{"compound": "InGaZnO4 in the amorphous phase", "system": "O atom (bonded to 1 Ga and 2 Zn; 2.81 Å from the defect) at an O vacancy holding one H (charge -1; as H on metal; the missing O was bonded to 2 Ga and 2 Zn; nearest metals Zn at 2.0 Å, Ga at 2.0 Å, Zn at 2.0 Å, Ga at 2.4 Å and Zn at 3.3 Å)", "method": "LAK on r2SCAN geometries", "remark": "such values missed their lab check; a learned potential made the glass; metals trap two of the electrons, and in HSE06 such forms are almost never as stable as charge +1", "quadrupole coupling C_Q of ¹⁷O [MHz]": 4.67}